Calculated properties

transition-state theory on rev-vdW-DF2//r2SCAN+rVV10 gives bis(ethylcyclopentadienyl)ruthenium adsorbed on a full inhibitor layer of butanethiol (bound by BuSH + OH* → C4H9S* + H2O; 4.1 per nm²), less one molecule per cell, on model native oxide of Mo: a-MoO3, 4.1 OH nm⁻² (1.46 nm² cell, gas at 10 Pa) (remark: not checked against measurements; one patch of a glass that a learned potential made; with estimated vibrations) a log10 of the equilibrium fractional coverage by the intact molecule, ignoring reactions (250 °C) of -6.6.

transition-state theory on optB88-vdW//r2SCAN+rVV10 gives bis(cyclopentadienyl)nickel adsorbed on a full inhibitor layer of butanethiol (bound by BuSH → C4H9S* + ½ H2; 5.6 per nm²) on clean TiN(100) (1.78 nm² cell, gas at 10 Pa) (remark: not checked against measurements; the reference layer relaxed to a lower form; with estimated vibrations) a log10 of the equilibrium fractional coverage by the intact molecule, ignoring reactions (250 °C) of -8.4.

transition-state theory on rev-vdW-DF2//r2SCAN+rVV10 predicts that tricarbonyl(trimethylenemethane)ruthenium adsorbed on a full inhibitor layer of 1,2-ethanedithiol (bound by ethanedithiol → C2H5S2* + ½ H2; 3.2 per nm²), less one molecule per cell, on bare ruthenium(0001) (1.57 nm² cell, gas at 10 Pa) (remark: not checked against measurements; the inhibitors move aside, over an unknown barrier; with estimated vibrations) has a log10 of the equilibrium fractional coverage by the intact molecule, ignoring reactions (250 °C) of 0.0.

transition-state theory on rev-vdW-DF2//r2SCAN+rVV10 gives MoOCl4 adsorbed on Ge(100)-2×1:H, with a single H on every dimer atom (1.28 nm² cell, gas at 10 Pa) (remark: not checked against measurements; an electron probably moves on adsorption) a log10 of the equilibrium fractional coverage by the intact molecule, ignoring reactions (250 °C) of -4.3.

transition-state theory on rev-vdW-DF2//r2SCAN+rVV10 predicts that Si2Cl6 adsorbed on a full inhibitor layer of aniline (bound by aniline → C6H6N* + ½ H2; 5.4 per nm²), less one molecule per cell, on bare copper(111) (1.48 nm² cell, gas at 10 Pa) (remark: not checked against measurements; with estimated vibrations) has a log10 of the equilibrium fractional coverage by the intact molecule, ignoring reactions (400 °C) of -11.6.

transition-state theory on rev-vdW-DF2//r2SCAN+rVV10 predicts that MoO2Cl2 adsorbed on a full inhibitor layer of butylsilane (bound by SiH3(nBu) + H* → SiC4H11* + H2; 2.7 per nm²), less one molecule per cell, on amorphous Al2O3 film surface with an areal OH density of 7.2/nm² (1.11 nm² cell, gas at 10 Pa) (remark: not checked against measurements; one patch of a glass that a learned potential made; the slab has a lower form; with estimated vibrations) has a log10 of the equilibrium fractional coverage by the intact molecule, ignoring reactions (400 °C) of -9.8.

transition-state theory on optB88-vdW//r2SCAN+rVV10 gives tricarbonyl(trimethylenemethane)ruthenium adsorbed on a full inhibitor layer of 3-hexyne (bound by hexyne → C6H9* + ½ H2; 3.0 per nm²) on bare platinum(111) (1.67 nm² cell, gas at 10 Pa) (remark: not checked against measurements; with estimated vibrations) a log10 of the equilibrium fractional coverage by the intact molecule, ignoring reactions (250 °C) of -7.0.

transition-state theory on r2SCAN+rVV10 gives HfCl4 adsorbed on a full inhibitor layer of octylphosphonic acid (bound by OctPO3H2 + OH* → PC8H18O3* + H2O; 4.1 per nm²), less one molecule per cell, on amorphous SiO2 with 4.1 OH per nm² (1.45 nm² cell, gas at 10 Pa) (remark: not checked against measurements; it binds more strongly between the inhibitors; one patch of a glass that a learned potential made; rates may be too high at low temperature; the reference layer relaxed to a lower form; the slab has a lower form; with estimated vibrations) a log10 of the equilibrium fractional coverage by the intact molecule, ignoring reactions (250 °C) of -7.1.

transition-state theory on optB88-vdW//r2SCAN+rVV10 gives tetrakis(ethylmethylamido)hafnium adsorbed on amorphous HfO2 bearing 6.7 fluorine atoms per square nanometer (1.19 nm² cell, gas at 10 Pa) (remark: not checked against measurements; crowded by its periodic images; one patch of a glass that a learned potential made; the slab has a lower form) a log10 of the equilibrium fractional coverage by the intact molecule, ignoring reactions (250 °C) of 0.0.

transition-state theory on r2SCAN+rVV10 gives H2O adsorbed on a full inhibitor layer of C6H6 (bound by C6H6 → C6H5* + ½ H2; 2.7 per nm²) on bare tungsten(110) (1.48 nm² cell, gas at 10 Pa) (remark: this method missed its lab check on layers' densities and losses; includes a rearrangement of the surface) a log10 of the equilibrium fractional coverage by the intact molecule, ignoring reactions (250 °C) of -9.1.

transition-state theory on optB88-vdW//r2SCAN+rVV10 gives H2 adsorbed on amorphous Si3N4 with 4.3 NH2 and 4.3 NH per nm², carrying the product of N-H* + CoCp2 → N-Co(C5H5)* + CpH (1.16 nm² cell, gas at 10 Pa) (remark: not checked against measurements; a bond of the adsorbed molecule is much longer than in the gas; includes a rearrangement of the surface; one patch of a glass that a learned potential made; the precursor's own reaction is doubtful; the reference surface relaxed to a lower form; the slab has a lower form) a log10 of the equilibrium fractional coverage by the intact molecule, ignoring reactions (250 °C) of -8.9.

transition-state theory on r2SCAN+rVV10 gives bis(ethylcyclopentadienyl)ruthenium adsorbed on Si0.5Ge0.5(100) with Si-OH and Ge-H on every dimer, zigzagging between the two sides of the row (1.22 nm² cell, gas at 10 Pa) (remark: not checked against measurements; one random arrangement of the alloy) a log10 of the equilibrium fractional coverage by the intact molecule, ignoring reactions (250 °C) of -4.9.

transition-state theory on r2SCAN+rVV10 gives MoO2Cl2 adsorbed on a full inhibitor layer of (dimethylamino)dimethyl(octyl)silane (bound by SiMe2(nOct)(NMe2) → SiC12H28N* + ½ H2; 2.6 per nm²) on bare molybdenum(110) (1.54 nm² cell, gas at 10 Pa) (remark: not checked against measurements; the adsorbed precursor is ionized, so this holds only at about one per cell; with estimated vibrations) a log10 of the equilibrium fractional coverage by the intact molecule, ignoring reactions (400 °C) of -3.1.

transition-state theory on rev-vdW-DF2//r2SCAN+rVV10 predicts that HfCl4 adsorbed on a full inhibitor layer of ethanol (bound by EtOH → C2H5O* + ½ H2; 7.8 per nm²), less one molecule per cell, on distorted bare cubic TaN(100) surface (1.54 nm² cell, gas at 10 Pa) (remark: not checked against measurements; its electronic state is in doubt; the adsorbed precursor has a lower state, perhaps behind a barrier; the ideal slab's distortion is peculiar to this cell; with estimated vibrations) has a log10 of the equilibrium fractional coverage by the intact molecule, ignoring reactions (250 °C) of -10.3.

transition-state theory on HSE06-D3(BJ)//r2SCAN+rVV10 gives H2 adsorbed on amorphous TiO2 with 4.1 OH per nm², carrying the product of O-H* + Ru(acac)3 → O-Ru(acac)2* + Hacac (1.46 nm² cell, gas at 10 Pa) (remark: not checked against measurements; one patch of a glass that a learned potential made; the precursor's own reaction is doubtful) a log10 of the equilibrium fractional coverage by the intact molecule, ignoring reactions (250 °C) of -8.3.

transition-state theory on optB88-vdW//r2SCAN+rVV10 gives tetrakis(ethylmethylamido)hafnium adsorbed on 4H-SiC(0001):H (one Si–H bond per topmost Si) (1.56 nm² cell, gas at 10 Pa) (remark: not checked against measurements; on the hexagonally stacked one of this polytype's two terraces) a log10 of the equilibrium fractional coverage by the intact molecule, ignoring reactions (250 °C) of -7.2.

transition-state theory on HSE06-D3(BJ)//r2SCAN+rVV10 predicts that HfCl4 adsorbed on a full inhibitor layer of (dimethylamino)trimethylsilane (bound by SiMe3(NMe2) + H* → SiC3H9* + C2H7N; 3.4 per nm²) on Si(100)-(2×1):OH,H (one pair per dimer, OH confined to one side of the dimer row) (1.18 nm² cell, gas at 10 Pa) (remark: not checked against measurements; with estimated vibrations) has a log10 of the equilibrium fractional coverage by the intact molecule, ignoring reactions (250 °C) of -9.5.

transition-state theory on rev-vdW-DF2//r2SCAN+rVV10 predicts that H2 adsorbed on amorphous Ta2O5 with 4.7 OH per nm², carrying the product of O-H* + Mo(NMe2)4 → O-Mo(NMe2)3* + HNMe2 (with further changes of bonds) (1.27 nm² cell, gas at 10 Pa) (remark: not checked against measurements; one patch of a glass that a learned potential made; the precursor's own reaction is doubtful; the slab has a lower form) has a log10 of the equilibrium fractional coverage by the intact molecule, ignoring reactions (250 °C) of -7.8.

transition-state theory on r2SCAN+rVV10 gives bis(ethylcyclopentadienyl)ruthenium adsorbed on hydroxylated hexagonal La2O3(0001), with 10.0 OH per nm² (1.20 nm² cell, gas at 10 Pa) (remark: not checked against measurements; the slab has a lower form; the surface has many forms, and lower ones may exist) a log10 of the equilibrium fractional coverage by the intact molecule, ignoring reactions (250 °C) of -5.0.

transition-state theory on ωB97M-V//r2SCAN+rVV10 predicts that HfCl4 adsorbed on a full inhibitor layer of (dimethylamino)trimethylsilane (bound by SiMe3(NMe2) + H* → SiC3H9* + C2H7N; 2.8 per nm²), less one molecule per cell, on hydroxylated wurtzite ZnO(0001), with 5.6 bridging OH per nm² (1.44 nm² cell, gas at 10 Pa) (remark: not checked against measurements; the polar slab has an unscreened field; with estimated vibrations) has a log10 of the equilibrium fractional coverage by the intact molecule, ignoring reactions (250 °C) of 0.0.

transition-state theory on optB88-vdW//r2SCAN+rVV10 gives H2 adsorbed on amorphous WO3 with 4.1 OH per nm² (a model of tungsten's native oxide), carrying the product of O-H* + Mo(NMe2)4 → O-Mo(NMe2)3* + HNMe2 (1.46 nm² cell, gas at 10 Pa) (remark: not checked against measurements; one patch of a glass that a learned potential made; the precursor's own reaction is doubtful) a log10 of the equilibrium fractional coverage by the intact molecule, ignoring reactions (250 °C) of -7.3.

transition-state theory on rev-vdW-DF2//r2SCAN+rVV10 gives H2 adsorbed on a full inhibitor layer of ethanol (bound by EtOH + OH* → C2H5O* + H2O; 5.7 per nm²) on native oxide of Co metal (wurtzite CoO(0001) model, 5.7 bridging OH groups per nm²) (1.40 nm² cell, gas at 10 Pa) (remark: r2SCAN+rVV10 missed its lab check on layers' densities and losses; includes a rearrangement of the surface; the reference surface relaxed to a lower form; this method nearly closes the oxide's gap) a log10 of the equilibrium fractional coverage by the intact molecule, ignoring reactions (250 °C) of -8.4.

transition-state theory on optB88-vdW//r2SCAN+rVV10 predicts that HfCl4 adsorbed on a full inhibitor layer of (dimethylamino)trimethylsilane (bound by SiMe3(NMe2) → SiC5H14N* + ½ H2; 2.0 per nm²), less one molecule per cell, on bare W2N(001) with the tetragonal β-Mo2N structure (1.46 nm² cell, gas at 10 Pa) (remark: not checked against measurements; its electronic state is in doubt; the slab has a lower form; with estimated vibrations) has a log10 of the equilibrium fractional coverage by the intact molecule, ignoring reactions (250 °C) of 0.0.

transition-state theory on rev-vdW-DF2//r2SCAN+rVV10 predicts that MoCl5 adsorbed on a full inhibitor layer of butylphosphonic acid (bound by BuPO3H2 → PC4H10O3* + ½ H2; 5.4 per nm²) on bare cobalt(0001) (1.47 nm² cell, gas at 10 Pa) (remark: not checked against measurements; the adsorbed precursor is ionized, so this holds only at about one per cell; with estimated vibrations) has a log10 of the equilibrium fractional coverage by the intact molecule, ignoring reactions (400 °C) of -7.8.